{"compound": "zinc aluminate spinel", "system": "applied [001]–[110] shear of +3%", "method": "DFT (PBEsol)", "electron effective mass [m0]": 0.34}
{"compound": "InB4P2As3", "space_group": "Imm2", "method": "PET-MAD-S 1.6 (machine-learned potential)", "E_form [eV atom⁻¹]": -0.07}
{"compound": "Co₆Al", "space_group": "R3̄", "system": "at 3 GPa", "method": "DFT (PBEsol)", "volume [A^3/atom]": 10.7}
{"compound": "PICl₆", "space_group": "P4̄2₁m", "system": "at 8 GPa", "method": "r²SCAN+D3(BJ)", "volume [A^3/atom]": 22.5}